Relaxed structures from a DFT study of interstitial H near the interface of HfO2/SiO2 on Si0.75Ge0.25(001) strained to Si

They can include metastable forms and reference structures, such as a clean host or a free molecule. Learned potentials proposed many of the starting structures, and made any amorphous part.

A periodic cell (Ge22H5Hf33O130Si100, net moment 1 μB), relaxed in r2SCAN:
290
Lattice="10.8885 0 0 0 10.8885 0 1.0626 -0.3853 38.1647" pbc="T T T"
O 2.829 2.786 0.074
O 8.299 8.153 0.122
Si 4.037 3.881 0.216
Si 9.467 9.286 0.196
Si 1.585 1.765 0.326
Si 1.99 7.074 0.293
Si 4.061 9.406 0.276
Si 7.197 6.995 0.398
Si 7.494 1.818 0.485
Si 9.135 3.588 0.483
Ge 2.82 0.075 1.538
Si 0.234 8.155 1.494
Si 8.507 0.067 1.631
Si 5.665 2.797 1.595
Si 3.061 5.524 1.636
Ge 5.579 8.196 1.625
Ge 8.296 5.407 1.73
Ge 0.058 2.77 1.763
Si 4.286 1.402 2.928
Ge 1.547 4.229 2.993
Si 9.799 6.81 2.957
Si 1.508 9.54 2.963
Ge 7.011 9.631 2.964
Si 6.898 4.11 3.123
Si 4.324 6.825 3.106
Si 9.755 1.309 3.171
Ge 8.394 8.179 4.345
Si 5.606 0.071 4.358
Si 8.324 2.73 4.412
Ge 2.921 2.755 4.353
Si 0.19 5.526 4.428
Si 2.899 8.22 4.362
Si 0.247 -0.03 4.466
Si 5.639 5.492 4.509
Si 4.272 9.588 5.744
Si 1.573 1.387 5.797
Si 6.971 1.382 5.754
Si 4.248 4.123 5.78
Si 9.705 4.116 5.756
Si 1.556 6.872 5.75
Si 7.028 6.853 5.818
Si 9.733 9.535 5.777
Ge 8.352 0.018 7.146
Ge 5.603 2.732 7.14
Si 11.055 2.748 7.129
Si 5.647 8.247 7.133
Si 2.955 0.063 7.16
Ge 2.895 5.5 7.154
Si 8.396 5.49 7.163
Ge 11.061 8.163 7.173
Si 9.732 1.385 8.54
Si 1.492 4.119 8.503
Ge 6.995 4.128 8.535
Si 4.308 6.881 8.499
Ge 1.561 9.588 8.543
Si 4.288 1.384 8.584
Si 9.708 6.812 8.598
Si 6.998 9.552 8.569
Si 2.876 2.795 9.832
Si 5.68 0.04 9.949
Si 11.041 0.015 9.931
Si 11.08 5.457 9.944
Si 5.642 5.551 9.869
Ge 8.348 2.712 9.966
Ge 2.954 8.193 9.954
Si 8.353 8.193 9.954
Si 4.094 4.346 11.098
Si 1.57 1.398 11.162
Si 9.709 4.112 11.294
Si 1.53 6.834 11.319
Si 6.985 6.827 11.303
Si 4.373 9.56 11.301
Si 7.054 1.29 11.419
Si 9.706 9.534 11.37
H 4.956 3.389 12.122
Ge 2.991 0.11 12.548
Ge 11.061 2.656 12.562
Ge 8.336 5.456 12.709
Si 2.931 5.574 12.682
Si 11.089 8.18 12.697
Si 8.364 -0.054 12.827
Ge 5.68 8.181 12.762
Si 5.933 2.449 13.088
Ge 1.611 4.045 13.879
Si 1.669 9.573 13.894
Si 9.789 1.303 14.087
Si 9.766 6.809 14.104
Si 4.329 1.221 14.212
Si 4.243 6.866 14.181
Si 7.083 4.085 14.267
Ge 7.045 9.489 14.371
Si 0.569 0.158 15.314
Si 2.674 2.482 15.259
Si 10.996 5.194 15.261
Si 8.809 2.961 15.394
Si 3.248 8.69 15.384
Si 5.847 5.729 15.471
Si 5.057 10.29 15.498
Si 8.266 7.801 15.641
O 1.577 1.372 15.756
O 9.95 4.056 15.881
O 7.055 6.742 15.909
H 0.88 5.842 16.344
O 3.061 3.312 16.598
O 8.253 2.17 16.715
O 11.203 10.231 16.722
O 2.444 8.576 16.845
O 5.107 5.4 16.888
H 5.305 10.689 16.914
O 8.9 8.056 17.14
Si 1.274 9.336 17.7
O 6.506 3.551 18.028
Si 2.607 3.365 18.149
Si 7.884 2.712 18.194
O 10.05 5.898 18.17
O 1.089 3.967 18.279
Si 5.332 4.635 18.287
Si 9.783 7.483 18.384
O 11.204 8.252 18.422
O 9.24 3.465 18.711
O 2.695 1.878 18.75
O 3.854 4.187 18.818
Si 10.521 4.488 18.838
O 1.985 10.24 18.84
O 7.438 1.509 19.153
O 5.966 5.558 19.458
Si 2.077 0.732 19.69
O 8.99 7.712 19.809
O 0.573 1.248 20.05
O 6.666 10.063 20.151
Si 7.532 0.537 20.427
O 10.741 4.755 20.407
O 9.129 0.247 20.599
O 2.934 0.551 21.043
Si 6.39 5.176 20.977
Si 10.394 1.018 21.216
O 7.832 4.519 21.254
Si 9.193 7.976 21.401
Hf 5.997 8.79 21.481
O 5.284 4.145 21.602
O 6.383 6.65 21.677
O 7.082 1.195 21.823
O 3.25 5.742 21.828
O 10.364 8.941 21.75
Hf 9.718 4.451 22.001
O 4.146 8.216 22.045
O 10.037 2.405 22.058
O 7.854 8.561 22.228
O 2.852 3.124 22.328
O 9.322 6.57 22.259
O 1.547 7.682 22.314
Si 3.887 4.35 22.356
O 11.043 0.266 22.5
Si 3.011 7.17 22.533
O 5.387 10.266 22.744
Hf 3.149 1.018 22.954
O 11.291 4.801 23.316
Hf 0.691 9.219 23.289
Hf 7.578 6.624 23.503
O 2.581 9.939 23.455
Hf 6.577 0.834 23.707
O 4.902 1.945 23.75
O 1.589 1.799 23.898
O 3.837 4.585 24.014
O 6.467 4.994 23.984
Hf 10.433 1.525 24.12
O 8.857 4.851 24.12
O 8.408 1.97 24.171
O 3.343 7.192 24.209
O 5.875 7.602 24.206
Hf 1.844 3.813 24.34
Hf 4.434 9.179 24.292
O 11.459 7.814 24.824
Hf 10.426 6.02 24.9
O 10.63 10.587 24.896
O 8.726 7.441 24.956
Hf 5.035 5.908 25.147
O 6.216 10.131 25.059
O 3.712 0.323 25.22
Hf 7.5 3.593 25.176
O 10.996 3.056 25.421
O 1.376 5.465 25.634
O 6.579 1.656 25.713
Hf 4.539 2.185 25.885
O 2.714 2.995 26.064
O 5.584 3.997 26.093
Hf 2.152 7.302 26.174
O 3.71 8.758 26.194
O 6.695 6.257 26.485
O 3.755 6.009 26.671
O 8.596 9.756 26.688
O 9.785 5.981 26.774
Hf 6.812 -0.26 26.924
Hf 8.292 7.573 26.949
O 1.449 0.76 27.009
O 1.274 9.105 27.03
Hf 10.515 10.406 26.952
O 7.992 3.743 27.068
Hf 3.013 10.46 27.066
O 9.917 1.438 27.195
Hf 0.932 2.7 27.32
O 4.686 0.874 27.514
O 6.487 8.799 27.719
Hf 6.503 4.901 28.053
O 1.94 6.889 28.234
O 9.967 7.931 28.183
O 7.261 1.118 28.356
O 10.384 3.898 28.363
Hf 8.871 2.481 28.539
O 2.234 3.776 28.481
O 4.897 3.653 28.613
Hf 3.373 5.456 28.655
O 8.016 6.158 28.71
Hf 9.949 5.839 28.913
O 5.218 6.372 29.01
O 2.763 9.707 29.027
O 10.612 10.32 29.035
Hf 0.827 8.497 29.138
Hf 5.591 1.866 29.364
O 0.916 1.851 29.506
Hf 5.757 8.312 29.549
O 7.291 3.455 29.562
O 5.402 10.469 29.82
O 3.721 1.493 30.055
O 11.062 6.922 30.275
O 9.271 1.868 30.434
Hf 2.347 2.954 30.36
O 2.897 5.097 30.541
O 7.374 8.191 30.525
Hf 10.89 0.476 30.745
Hf 3.599 10.348 30.679
O 9.527 4.655 30.891
O 4.392 8.454 31.046
O 0.91 9.347 31.047
O 5.84 2.492 31.395
Hf 7.919 3.23 31.553
O 1.937 0.843 31.758
O 1.042 3.674 31.809
Si 10.564 4.491 32.11
Si 7.7 8.39 32.094
O 3.488 3.364 32.23
O 7.061 4.917 32.223
Hf 11.153 7.854 32.299
O 9.869 0.08 32.436
O 2.38 7.198 32.417
O 9.16 7.827 32.361
O 7.451 9.937 32.467
Hf 2.501 5.17 32.617
Si 4.821 2.587 32.669
O 7.792 1.691 32.784
O 11.222 5.799 32.781
O 6.486 7.577 32.907
O 3.201 9.824 32.857
O 4.252 1.102 33.041
Si 8.395 0.232 33.078
Si 2.738 0.462 33.147
O 4.71 5.929 33.094
Hf 4.042 7.937 33.116
O 9.737 3.575 33.206
Si 6.36 5.924 33.24
O 5.43 3.31 33.999
O 11.186 8.713 34.086
O 1.911 0.769 34.463
O 2.424 5.178 34.579
O 8.245 0.051 34.702
O 7.171 5.825 34.653
Si 9.96 3.424 34.869
O 3.402 7.593 34.972
O 11.489 2.875 35.201
O 8.769 2.497 35.408
O 9.623 4.904 35.41
O 9.245 7.46 35.39
O 3.471 2.535 35.474
Si 5.098 2.791 35.526
Si 10.743 8.13 35.516
Si 1.939 1.955 35.579
Si 8.475 6.051 35.608
Si 2.423 6.432 35.598
Si 7.787 1.229 35.709
O 6.175 1.557 35.665
O 11.804 6.964 35.878
O 5.43 3.793 36.772
O 10.803 9.208 36.762
O 1.841 1.271 37.044
O 2.833 5.863 37.069
O 7.861 5.979 37.11
O 8.112 0.767 37.213
H 5.776 9.593 37.234
H 10.699 3.637 37.331
O 4.008 7.923 37.966

A periodic cell (Ge22H5Hf33O130Si100, charge +1), relaxed in r2SCAN:
290
Lattice="10.8885 0 0 0 10.8885 0 1.0626 -0.3853 38.1647" pbc="T T T"
O 2.847 2.776 0.092
O 8.315 8.148 0.139
Si 4.054 3.872 0.214
Si 9.482 9.28 0.191
Si 1.598 1.758 0.319
Si 2.004 7.064 0.283
Si 4.076 9.398 0.265
Si 7.211 6.989 0.393
Si 7.51 1.811 0.475
Si 9.151 3.581 0.474
Ge 2.834 0.065 1.527
Si 0.251 8.147 1.488
Si 8.524 0.063 1.626
Si 5.684 2.784 1.597
Si 3.078 5.516 1.63
Ge 5.593 8.189 1.618
Ge 8.312 5.398 1.722
Ge 0.071 2.763 1.756
Si 4.3 1.383 2.923
Si 9.816 6.799 2.948
Ge 1.562 4.221 2.982
Si 1.527 9.531 2.954
Ge 7.024 9.624 2.953
Si 6.923 4.102 3.119
Si 4.342 6.817 3.099
Si 9.772 1.304 3.166
Ge 2.935 2.744 4.34
Ge 8.408 8.169 4.329
Si 5.617 0.049 4.358
Si 8.351 2.726 4.412
Si 0.209 5.517 4.421
Si 2.918 8.211 4.354
Si 0.267 -0.036 4.454
Si 5.659 5.482 4.498
Si 6.979 1.38 5.732
Si 1.575 6.863 5.738
Si 1.594 1.375 5.789
Si 4.266 4.111 5.763
Si 9.741 4.105 5.763
Si 7.049 6.84 5.806
Si 9.748 9.528 5.754
Si 4.29 9.557 5.754
Ge 8.364 0.021 7.107
Si 0.213 2.741 7.143
Ge 5.61 2.72 7.127
Ge 2.921 5.492 7.137
Si 5.663 8.201 7.148
Ge 11.077 8.158 7.149
Si 2.97 0.05 7.153
Si 8.415 5.481 7.152
Si 9.74 1.377 8.51
Si 1.562 4.111 8.518
Ge 7 4.125 8.516
Si 4.325 6.825 8.53
Ge 1.572 9.575 8.527
Si 7.011 9.563 8.526
Si 4.295 1.377 8.577
Si 9.73 6.809 8.574
Si 5.69 0.029 9.922
Si 11.04 0.012 9.896
Ge 8.338 2.694 9.93
Si 2.948 2.799 9.889
Si 5.634 5.459 9.93
Si 11.124 5.465 9.91
Ge 2.969 8.18 9.937
Si 8.378 8.225 9.896
Si 1.555 1.399 11.125
Si 9.757 4.072 11.221
Si 6.962 6.894 11.223
Si 1.576 6.811 11.313
Si 4.376 9.557 11.28
Si 9.699 9.558 11.342
Si 7.003 1.327 11.397
Si 4.298 4.121 11.355
Ge 2.953 0.097 12.494
Ge 8.597 5.725 12.462
Ge 11.063 2.647 12.56
Si 5.6 2.675 12.741
Si 2.963 5.531 12.708
Si 11.132 8.214 12.658
Si 8.327 -0.043 12.806
Ge 5.675 8.187 12.76
H 7.48 4.923 13.457
Ge 1.559 4.064 13.897
Si 1.655 9.612 13.887
Si 4.251 1.298 14.096
Si 9.76 1.302 14.063
Si 9.819 6.914 14.12
Si 4.216 6.908 14.189
Si 6.751 3.874 14.394
Ge 7.018 9.506 14.367
Si 10.905 5.189 15.242
Si 0.533 0.173 15.316
Si 2.626 2.499 15.258
Si 8.698 2.898 15.371
Si 3.242 8.762 15.377
Si 5.043 10.402 15.427
Si 5.755 5.746 15.513
Si 8.227 7.804 15.63
O 9.738 4.117 15.745
O 1.539 1.385 15.759
O 7.099 6.633 15.78
H 0.763 5.775 16.371
O 3.066 3.304 16.592
O 8.218 2.121 16.718
O 11.165 10.23 16.705
H 5.292 -0.04 16.827
O 2.443 8.635 16.83
O 5.063 5.511 16.958
O 8.847 8.017 17.13
Si 1.245 9.35 17.698
O 6.489 3.589 17.928
Si 2.591 3.355 18.148
Si 7.846 2.721 18.188
O 1.067 3.959 18.245
O 10.027 5.883 18.164
Si 5.314 4.649 18.307
Si 9.755 7.466 18.38
O 11.179 8.233 18.365
O 2.671 1.865 18.734
O 9.221 3.461 18.663
O 3.841 4.172 18.816
Si 10.504 4.475 18.841
O 1.93 10.248 18.847
O 7.358 1.565 19.176
O 5.975 5.531 19.478
Si 2.053 0.739 19.706
O 8.975 7.716 19.797
O 0.559 1.276 20.063
O 6.647 10.082 20.149
Si 7.503 0.56 20.432
O 10.732 4.73 20.401
O 9.108 0.289 20.553
O 2.922 0.553 21.043
Si 6.395 5.173 21.007
Si 10.368 1.034 21.22
O 7.836 4.508 21.257
Si 9.188 7.985 21.393
Hf 5.99 8.806 21.494
O 5.284 4.142 21.617
O 6.391 6.657 21.678
O 10.374 8.942 21.711
O 7.076 1.201 21.838
O 3.251 5.743 21.824
Hf 9.717 4.458 22.021
O 4.14 8.217 22.019
O 10.02 2.417 22.066
O 9.314 6.577 22.245
O 7.858 8.579 22.222
O 2.853 3.125 22.331
O 1.544 7.683 22.305
Si 3.883 4.353 22.365
O 10.996 0.263 22.5
Si 3.01 7.175 22.526
O 5.371 10.279 22.75
Hf 3.15 1.021 22.964
O 11.295 4.812 23.315
Hf 0.683 9.218 23.278
O 2.569 9.941 23.448
Hf 7.581 6.643 23.512
Hf 6.572 0.839 23.725
O 4.9 1.954 23.76
O 1.578 1.795 23.887
O 3.83 4.593 24.018
O 6.469 5.01 23.978
Hf 10.424 1.521 24.133
O 8.859 4.859 24.115
O 8.402 1.974 24.177
O 3.344 7.203 24.201
O 5.873 7.618 24.197
Hf 1.839 3.812 24.343
Hf 4.424 9.189 24.3
O 11.461 7.814 24.816
Hf 10.428 6.023 24.908
O 10.63 10.582 24.898
O 8.733 7.45 24.958
Hf 5.034 5.918 25.145
O 6.209 10.136 25.066
O 3.705 0.325 25.213
Hf 7.496 3.6 25.177
O 10.994 3.062 25.42
O 1.377 5.467 25.637
O 6.576 1.662 25.722
Hf 4.537 2.191 25.895
O 2.709 2.994 26.062
O 5.581 4.004 26.084
Hf 2.15 7.305 26.174
O 3.709 8.761 26.196
O 6.697 6.259 26.479
O 3.756 6.016 26.668
O 8.591 9.759 26.69
O 9.785 5.982 26.778
Hf 6.805 -0.263 26.934
O 1.445 0.762 27.009
Hf 8.291 7.578 26.955
O 1.271 9.104 27.029
Hf 10.511 10.406 26.954
O 7.99 3.746 27.067
Hf 3.007 10.462 27.068
O 9.915 1.44 27.19
Hf 0.929 2.701 27.323
O 4.684 0.868 27.514
O 6.49 8.792 27.721
Hf 6.503 4.903 28.052
O 1.937 6.889 28.232
O 9.964 7.933 28.186
O 7.26 1.117 28.359
O 10.382 3.899 28.365
Hf 8.869 2.481 28.538
O 2.235 3.774 28.48
O 4.899 3.644 28.599
Hf 3.369 5.457 28.651
O 8.013 6.161 28.71
Hf 9.946 5.84 28.917
O 5.217 6.367 29.008
O 2.759 9.707 29.026
O 10.612 10.321 29.036
Hf 0.826 8.498 29.139
Hf 5.592 1.866 29.365
O 0.917 1.852 29.506
O 7.291 3.458 29.562
Hf 5.76 8.306 29.552
O 5.402 10.461 29.814
O 3.724 1.49 30.057
O 11.062 6.923 30.277
O 9.27 1.869 30.434
Hf 2.35 2.952 30.36
O 2.901 5.096 30.54
O 7.377 8.187 30.529
Hf 10.892 0.476 30.745
Hf 3.6 10.344 30.676
O 9.528 4.655 30.894
O 4.392 8.45 31.047
O 0.912 9.348 31.047
O 5.844 2.49 31.396
Hf 7.921 3.23 31.552
O 1.94 0.845 31.76
O 1.046 3.675 31.809
Si 10.568 4.491 32.111
Si 7.702 8.392 32.098
O 3.492 3.365 32.231
O 7.065 4.916 32.227
Hf 11.154 7.854 32.296
O 9.872 0.079 32.436
O 2.383 7.198 32.419
O 9.162 7.831 32.37
O 7.45 9.94 32.467
Hf 2.504 5.17 32.613
Si 4.824 2.587 32.669
O 7.797 1.695 32.792
O 11.224 5.799 32.782
O 6.488 7.578 32.912
O 3.206 9.824 32.857
O 4.256 1.105 33.049
Si 8.398 0.233 33.076
Si 2.743 0.462 33.146
O 4.713 5.928 33.097
Hf 4.045 7.937 33.115
O 9.745 3.572 33.21
Si 6.363 5.925 33.24
O 5.435 3.309 34.001
O 11.198 8.708 34.09
O 1.919 0.769 34.465
O 2.424 5.173 34.579
O 8.253 0.048 34.702
O 7.176 5.826 34.655
Si 9.968 3.422 34.868
O 3.406 7.59 34.976
O 11.496 2.874 35.211
O 8.78 2.494 35.419
O 9.63 4.9 35.416
O 9.253 7.458 35.4
O 3.48 2.535 35.488
Si 5.106 2.788 35.523
Si 10.754 8.124 35.515
Si 1.947 1.955 35.577
Si 8.482 6.048 35.604
Si 2.429 6.427 35.593
Si 7.795 1.226 35.704
O 6.183 1.555 35.67
O 11.813 6.962 35.894
O 5.442 3.786 36.777
O 10.812 9.206 36.764
O 1.851 1.268 37.046
O 2.843 5.852 37.066
O 7.87 5.975 37.111
O 8.117 0.759 37.213
H 5.795 9.585 37.227
H 10.724 3.642 37.33
O 4.022 7.915 37.966

A periodic cell (Ge22H5Hf33O130Si100, charge +1), relaxed in r2SCAN:
290
Lattice="10.8885 0 0 0 10.8885 0 1.0626 -0.3853 38.1647" pbc="T T T"
O 2.848 2.766 0.096
O 8.316 8.136 0.144
Si 4.055 3.863 0.214
Si 9.482 9.27 0.193
Si 1.598 1.749 0.32
Si 2.005 7.055 0.281
Si 4.078 9.389 0.268
Si 7.21 6.978 0.395
Si 7.512 1.801 0.472
Si 9.152 3.571 0.475
Ge 2.833 0.055 1.529
Si 0.252 8.136 1.488
Si 8.524 0.053 1.626
Si 5.688 2.772 1.594
Si 3.077 5.507 1.63
Ge 5.593 8.179 1.621
Ge 8.309 5.386 1.725
Ge 0.071 2.753 1.759
Si 4.305 1.372 2.92
Si 9.817 6.786 2.947
Ge 1.563 4.212 2.983
Si 1.527 9.518 2.956
Ge 7.026 9.613 2.954
Si 6.923 4.085 3.123
Si 4.34 6.806 3.101
Si 9.772 1.291 3.167
Ge 2.944 2.735 4.333
Ge 8.409 8.156 4.329
Si 5.619 0.037 4.358
Si 8.353 2.711 4.416
Si 0.208 5.507 4.423
Si 2.915 8.198 4.359
Si 5.655 5.466 4.498
Si 0.267 10.838 4.455
Si 6.981 1.363 5.737
Si 1.571 6.852 5.747
Si 1.606 1.364 5.777
Si 4.258 4.105 5.77
Si 9.741 4.094 5.766
Si 7.051 6.821 5.801
Si 4.292 9.545 5.755
Si 9.749 9.511 5.757
Ge 8.362 -0.003 7.114
Si 0.237 2.735 7.127
Ge 5.614 2.714 7.123
Si 5.658 8.173 7.139
Si 2.969 0.039 7.151
Ge 2.909 5.479 7.153
Si 8.416 5.471 7.158
Ge 11.072 8.143 7.162
Si 9.78 1.352 8.476
Si 1.546 4.105 8.543
Ge 6.99 4.12 8.519
Si 4.321 6.812 8.539
Si 7.025 9.501 8.522
Ge 1.579 9.56 8.531
Si 4.29 1.382 8.566
Si 9.729 6.791 8.592
Si 5.653 -0.035 9.868
Si 11.05 -0.006 9.901
Ge 8.428 2.725 9.873
Si 2.941 2.787 9.902
Si 5.644 5.472 9.947
Si 8.366 8.173 9.939
Si 11.094 5.443 9.951
Ge 2.962 8.167 9.952
Si 1.545 1.397 11.136
Si 7.223 1.119 11.153
Si 9.705 4.11 11.302
Si 4.247 4.176 11.349
Si 1.545 6.817 11.33
Si 6.984 6.835 11.295
Si 4.368 9.547 11.3
Si 9.716 9.524 11.344
H 6.388 2.194 11.996
Ge 2.948 0.103 12.505
Ge 11.055 2.656 12.559
Ge 8.325 5.48 12.702
Si 2.938 5.568 12.731
Si 11.093 8.178 12.702
Si 8.369 -0.067 12.823
Ge 5.678 8.186 12.761
Si 5.43 2.958 13.005
Ge 1.539 4.084 13.903
Si 1.633 9.612 13.894
Si 4.22 1.303 14.135
Si 9.754 1.329 14.077
Si 9.727 6.853 14.102
Si 6.989 4.175 14.248
Si 4.219 6.933 14.206
Ge 7.018 9.523 14.362
Si 0.514 0.174 15.328
Si 2.585 2.517 15.275
Si 10.899 5.216 15.263
Si 8.694 2.955 15.364
Si 3.239 8.784 15.38
Si 5.054 10.418 15.447
Si 5.809 5.817 15.512
Si 8.25 7.856 15.66
O 1.506 1.397 15.774
O 9.801 4.095 15.808
O 7.025 6.818 15.935
H 0.791 5.82 16.36
O 3.041 3.317 16.602
O 8.164 2.17 16.686
O 11.166 10.225 16.716
H 5.309 -0.03 16.846
O 2.457 8.649 16.838
O 5.073 5.451 16.909
O 8.912 8.095 17.137
Si 1.259 9.36 17.709
O 6.458 3.57 17.999
Si 7.831 2.723 18.183
Si 2.573 3.384 18.158
O 1.047 3.978 18.245
O 10.015 5.907 18.156
Si 5.298 4.66 18.302
Si 9.779 7.495 18.39
O 11.216 8.238 18.402
O 9.204 3.473 18.652
O 2.669 1.9 18.756
O 3.813 4.22 18.814
Si 10.481 4.492 18.831
O 1.951 10.275 18.84
O 7.393 1.527 19.147
O 5.953 5.568 19.463
Si 2.054 0.758 19.709
O 8.985 7.735 19.802
O 11.44 1.276 20.059
O 6.646 10.075 20.145
Si 7.507 0.551 20.426
O 10.709 4.745 20.393
O 9.109 0.274 20.575
O 2.919 0.563 21.047
Si 6.384 5.188 20.986
Si 10.367 1.035 21.222
O 7.825 4.522 21.238
Si 9.184 7.994 21.401
Hf 5.985 8.807 21.491
O 5.275 4.156 21.599
O 6.384 6.665 21.675
O 10.365 8.952 21.731
O 7.065 1.207 21.822
O 3.241 5.751 21.823
Hf 9.704 4.462 22.014
O 4.134 8.223 22.026
O 10.015 2.42 22.061
O 9.307 6.582 22.246
O 7.85 8.583 22.226
O 2.848 3.132 22.328
O 1.537 7.691 22.309
Si 3.878 4.361 22.357
O 11.009 0.274 22.502
Si 3.002 7.18 22.528
O 5.368 10.283 22.746
Hf 3.145 1.027 22.966
O 11.286 4.813 23.309
Hf 0.681 9.227 23.286
Hf 7.573 6.644 23.509
O 2.569 9.948 23.452
Hf 6.568 0.845 23.714
O 4.896 1.96 23.757
O 1.576 1.804 23.891
O 3.828 4.599 24.012
O 6.462 5.011 23.976
Hf 10.422 1.53 24.13
O 8.852 4.862 24.111
O 8.397 1.979 24.17
O 3.338 7.206 24.203
O 5.868 7.62 24.198
Hf 1.836 3.82 24.338
Hf 4.422 9.193 24.298
O 11.454 7.82 24.82
Hf 10.422 6.026 24.903
O 10.627 10.591 24.897
O 8.727 7.451 24.956
Hf 5.029 5.92 25.143
O 6.208 10.141 25.059
O 3.704 0.331 25.215
Hf 7.491 3.603 25.174
O 10.99 3.069 25.419
O 1.372 5.472 25.631
O 6.573 1.665 25.716
Hf 4.534 2.195 25.894
O 2.706 3.001 26.059
O 5.577 4.008 26.084
Hf 2.146 7.309 26.172
O 3.706 8.765 26.195
O 6.693 6.262 26.478
O 3.751 6.018 26.667
O 8.591 9.761 26.687
O 9.781 5.984 26.774
Hf 6.805 -0.259 26.927
O 1.444 0.767 27.009
Hf 8.288 7.579 26.951
O 1.268 9.109 27.029
Hf 10.509 10.41 26.952
O 7.987 3.748 27.065
Hf 3.006 10.466 27.068
O 9.913 1.444 27.188
Hf 0.927 2.706 27.319
O 4.682 0.873 27.514
O 6.487 8.797 27.718
Hf 6.499 4.905 28.05
O 1.933 6.891 28.231
O 9.962 7.934 28.185
O 7.258 1.119 28.355
O 10.379 3.902 28.363
Hf 8.866 2.483 28.536
O 2.232 3.777 28.479
O 4.896 3.647 28.6
Hf 3.366 5.46 28.65
O 8.011 6.161 28.708
Hf 9.943 5.842 28.913
O 5.213 6.371 29.006
O 2.757 9.709 29.026
O 10.609 10.323 29.034
Hf 0.823 8.5 29.137
Hf 5.589 1.868 29.362
O 0.914 1.855 29.506
Hf 5.758 8.309 29.549
O 7.288 3.458 29.561
O 5.4 10.463 29.814
O 3.722 1.491 30.057
O 11.058 6.925 30.277
O 9.266 1.869 30.433
Hf 2.348 2.953 30.358
O 2.899 5.098 30.538
O 7.374 8.186 30.527
Hf 10.889 0.478 30.743
Hf 3.598 10.346 30.676
O 9.525 4.654 30.895
O 4.392 8.451 31.047
O 0.909 9.349 31.046
O 5.842 2.49 31.395
Hf 7.918 3.229 31.549
O 1.938 0.844 31.76
O 1.045 3.676 31.808
Si 10.566 4.491 32.111
Si 7.699 8.392 32.095
O 3.491 3.365 32.23
O 7.064 4.915 32.228
Hf 11.152 7.854 32.294
O 9.87 0.079 32.435
O 2.381 7.198 32.418
O 9.16 7.833 32.37
O 7.448 9.941 32.463
Hf 2.502 5.17 32.61
Si 4.822 2.586 32.668
O 7.795 1.695 32.793
O 11.222 5.799 32.782
O 6.487 7.578 32.913
O 3.204 9.823 32.857
O 4.254 1.105 33.049
Si 8.396 0.232 33.073
Si 2.741 0.461 33.145
O 4.712 5.928 33.096
Hf 4.043 7.937 33.112
O 9.746 3.571 33.211
Si 6.362 5.925 33.24
O 5.433 3.307 34.001
O 11.196 8.704 34.09
O 1.918 0.767 34.466
O 2.423 5.169 34.577
O 8.251 0.044 34.699
O 7.174 5.824 34.656
Si 9.968 3.418 34.867
O 3.405 7.587 34.976
O 11.495 2.872 35.214
O 8.781 2.489 35.42
O 9.628 4.896 35.418
O 9.252 7.454 35.403
O 3.479 2.531 35.491
Si 5.106 2.784 35.523
Si 10.753 8.119 35.515
Si 1.946 1.952 35.578
Si 8.48 6.043 35.604
Si 2.428 6.423 35.591
Si 7.795 1.221 35.702
O 6.184 1.552 35.671
O 11.813 6.957 35.895
O 5.441 3.78 36.779
O 10.81 9.198 36.767
O 1.851 1.263 37.047
O 2.844 5.846 37.063
O 7.868 5.968 37.113
O 8.118 0.75 37.21
H 5.798 9.578 37.231
H 10.727 3.636 37.333
O 4.024 7.906 37.967
